First-principles data

Formula, Space group, Theory, Result
La3Ni2In3, C2/m, DFT-r2SCAN, worst-axis resistivity scaling figure of merit ρ0 × λ 47.8 ×10⁻¹⁶ Ω m²
BaSr2Ag6, P6/mmm, DFT-r2SCAN, intensity reflection coefficient at 450 nm 58 %; intensity reflection coefficient at 550 nm 63 %; intensity reflection coefficient at 633 nm 61 %; intensity reflection coefficient at 650 nm 61 %
La2MgZn4Al3, P-4m2, DFT-r2SCAN, mean atomic volume 20.6 Å^3/atom
CsRb2Sb2Br9, P-3m1, r2SCAN+rVV10, average QTAIM atomic volume of Cs 40.4 Å³; average QTAIM atomic volume of Rb 31.8 Å³; average QTAIM atomic volume of Sb 19.8 Å³; average QTAIM atomic volume of Br 39.9 Å³
C11H22INO2, P21, r2SCAN+rVV10, modulus of the iodine nuclear quadrupole coupling e²Qq/h 123 MHz; highest pure quadrupole resonance frequency of iodine 35.5 MHz
La5O2NS4, C2/m, r2SCAN shifted to the HSE06 gap, calculated optical absorption onset relative to Eg 0.61 eV; optical absorption edge at 10 μm⁻¹ (direct transitions only) 3.47 eV; α at 589 nm (direct transitions only) 0.00 per μm; photovoltaic efficiency limit of a 0.5 μm film from direct optical transitions 4.4 %
La2FeIn8, P4/mmm, DFT-r2SCAN, mean atomic volume 25.4 Å^3/atom
AgIn2SbO6, R3, DFT-r2SCAN, number of 4d electrons per silver atom in filled states 9.9; Ag 4d-band center vs. VBM (occupied states) -1.33 eV; number of 5s electrons per indium atom in filled states 0.6; In 5s-band center vs. VBM (occupied states) -5.89 eV; number of 5p electrons per indium atom in filled states 0.7; In 5p-band center vs. VBM (occupied states) -4.15 eV
C24H30N6O6S2, P-1, r2SCAN+rVV10, energy separation ΔE to the next valence band 0.48 eV
GaCmTeO6, P-31c, DFT-r2SCAN, first-neighbor distance r(Te–O) 1.93 Å; first-neighbor distance r(Ga–O) 1.98 Å; closest curium–oxygen separation 2.39 Å
Mn3Nb(PO4)6, R3, r2SCAN+U, manganese 3d density of states at the Fermi energy per eV per manganese atom 0.083; niobium 4d density of states at the Fermi energy per eV per niobium atom 0.010; phosphorus 3p density of states at the Fermi energy per eV per phosphorus atom 0.004; oxygen 2p density of states at the Fermi energy per eV per oxygen atom 0.49
Ta4FeB, P4/mcc, DFT-r2SCAN, tantalum 5d density of states at the Fermi energy per eV per tantalum atom 0.49; iron 3d density of states at the Fermi energy per eV per iron atom 0.56; boron 2p density of states at the Fermi energy per eV per boron atom 0.13